| Formula | Case | Functional | Remark | Isotropic part of the ⁷⁵As hyperfine interaction [MHz] | ⁷⁵As anisotropic hyperfine constant b (A∥ = a + 2b) [MHz] |
|---|---|---|---|---|---|
| ZB gallium arsenide | complex formed by interstitial H and an As monovacancy (Hᵢ–V_As), charge +1, spin 1/2, about Cs symmetry, nucleus: As with 4 Ga at 2.45 Å, 6.22 Å from the atom with the most spin | HSE06 | this charge is never the stable one; the isotropic part lacks core polarization; in a test radical the isotropic part was over 25% off the all-electron value | 53.5 | 5.40 |
| α-quartz silica | complex formed by an As substitutional on Si and an As substitutional on Si (As_Si–As_Si), charge +1, spin 1/2, about C1 symmetry, nucleus: As with 4 O at 1.68 Å, part of the defect, 3.15 Å from the atom with the most spin | HSE06 | this charge is never the stable one; the isotropic part lacks core polarization; in a test radical the isotropic part was over 25% off the all-electron value | -13.7 | 4.35 |
| cubic diamond (carbon) | As-vacancy complex (V_C–As_C), charge +1, spin 1, about D3d symmetry, nucleus: As with 6 C at 2.02 Å, part of the defect, 2.02 Å from the atom with the most spin | r²SCAN on HSE06 geometries | the isotropic part lacks core polarization; in a test radical the isotropic part was over 25% off the all-electron value | -180 | 3.06 |
| hexagonal gallium nitride | As substitutional on N (As_N), charge +1, spin 1/2, about C1 symmetry, nucleus: As with 4 Ga at 2.28 to 2.36 Å, part of the defect and with the most spin | HSE06 | the isotropic part lacks core polarization; in a test radical the isotropic part was over 25% off the all-electron value | -35.5 | 169 |